{"formula": "tetragonal Sr3Al2O6", "sg": "#139", "case": "under 6 GPa", "xc": "hybrid DFT (HSE06)", "calculated bandgap [eV]": 3.85, "measured": "Sr3Al2O6 (Pa-3) at ambient pressure: band gap = 6.3 eV"}
{"formula": "monoclinic HfZrS2Se2", "sg": "#8", "case": "uniaxial [010] strain of +3%, laterally clamped", "xc": "HSE06+D3", "calculated bandgap [eV]": 1.44}
{"formula": "trigonal Hf2SnS4Se2", "sg": "#164", "xc": "HSE06+D3", "calculated bandgap [eV]": 1.23}
{"formula": "trigonal KInO2", "sg": "#164", "xc": "hybrid DFT (HSE06)", "calculated bandgap [eV]": 3.75}
{"formula": "tetragonal Cs4BaSr3Bi4", "sg": "#121", "xc": "hybrid DFT (HSE06)", "calculated bandgap [eV]": 1.18}
{"formula": "rhombohedral LiNiTe2", "sg": "#166", "xc": "hybrid DFT (HSE06)", "calculated bandgap [eV]": 0.00}
{"formula": "AlGa3TeSe2S", "sg": "Pm", "xc": "rev-vdW-DF2", "calculated bandgap [eV]": 0.78}
{"formula": "monoclinic Cu10InSn", "sg": "#12", "case": "(010) biaxial strain, ε = -2.4%", "xc": "DFT (r2SCAN)", "calculated bandgap [eV]": 0.00}
{"formula": "orthorhombic Ca2Fe4B4ON", "sg": "#65", "xc": "hybrid DFT (HSE06)", "calculated bandgap [eV]": 0.00}
{"formula": "tetragonal Y4MgZn", "sg": "#123", "xc": "DFT (r2SCAN)", "calculated bandgap [eV]": 0.00}
{"formula": "triclinic HgHI", "sg": "#1", "xc": "DFT (LDA)", "calculated bandgap [eV]": 1.53}
{"formula": "monoclinic Pt5Ge", "sg": "#12", "xc": "DFT (LDA)", "calculated bandgap [eV]": 0.00}
{"formula": "Ga2Al2N3P", "sg": "P3m1", "case": "+0.8% biaxial strain in the (0001) plane", "xc": "DFT-PBEsol", "calculated bandgap [eV]": 0.00}
{"formula": "RaSrSTe", "sg": "R3m", "case": "+3% uniaxial strain along [0001]", "xc": "B3LYP", "calculated bandgap [eV]": 2.91}
{"formula": "A15 V3Au", "case": "(110) biaxial strain, ε = -0.8%", "xc": "hybrid DFT (HSE06)", "calculated bandgap [eV]": 0.00, "measured": "unstrained V3Au (A15, Pm-3n): band gap = 0 eV (a metal, no gap)"}
{"formula": "monoclinic Rh3Ni2", "sg": "#12", "xc": "HISS", "calculated bandgap [eV]": 0.00}
{"formula": "orthorhombic NbW", "sg": "#65", "case": "under 10 GPa", "xc": "hybrid DFT (HSE06)", "calculated bandgap [eV]": 0.00}
{"formula": "InGaS2", "sg": "Pmn21", "xc": "PBEsol+D3(BJ)", "calculated bandgap [eV]": 1.34}
{"formula": "monoclinic Y4Si3GeO14", "sg": "#6", "xc": "DFT (r2SCAN)", "calculated bandgap [eV]": 5.34}
{"formula": "rhombohedral Ga3Al2PAs4", "sg": "#160", "xc": "WC", "calculated bandgap [eV]": 1.14}
{"formula": "rhombohedral CdAl4As4S", "sg": "#160", "case": "(10-10) biaxial strain, ε = +1%", "xc": "hybrid DFT (HSE06)", "calculated bandgap [eV]": 2.16}
{"formula": "trigonal NbW3Ti2C3", "sg": "#156", "xc": "revTPSS", "calculated bandgap [eV]": 0.00}
{"formula": "tetragonal ScZrCu6", "sg": "#123", "xc": "r2SCAN+SOC", "calculated bandgap [eV]": 0.00}
{"formula": "monoclinic Ga2S2Te", "sg": "#9", "case": "+1.5% [100] uniaxial strain", "xc": "hybrid DFT (HSE06)", "calculated bandgap [eV]": 2.68}